Simulation summary

formula & symmetry & functional & net magnetic moment (non-collinear calculation) [μB per formula unit] \\
\hline
Zn3Fe2O6 & R3m & r²SCAN+U, by a search for non-collinear orders & 0.00 \\
Fe$_{3}$CrO$_{6}$ & Cm & r²SCAN+U, by a search for non-collinear orders & 1.54 \\
TlV5Se8 & Cm & r²SCAN, by a search for non-collinear orders & 10 \\
KMn2ScS4 & P-3m1 & r²SCAN, by a search for non-collinear orders & 0.00 \\